First-principles data

A Zn atom (in HOZn; bonded to O, and to 2 O of the surface) of the adsorbed product of the step O-ZnMe* + H2O → O-Zn(OH)* + CH4 (earlier: ZnMe2 binds at O-H and loses Me as CH4) on (0001)-oriented wurtzite-phase ZnO, surface-hydroxylated to 5.6 bridging OH groups/nm² (adsorbed at an areal density of 0.92/nm²) was studied in PBEsol ΔSCF on r2SCAN+rVV10 geometries (remark: its lab check passed, but had no case like this; the slab has an unscreened polarization field; the slab's own field lowers the top's lines by roughly 0.2 eV against the substrate's; its calibration, in a metal, may not carry over; the product may have lower forms), where its binding energy E$_{b}$ of the zinc 2p3/2 level with respect to the vacuum level of the surface without adsorbates (calibrated to one measured line) equals 1025.05 eV.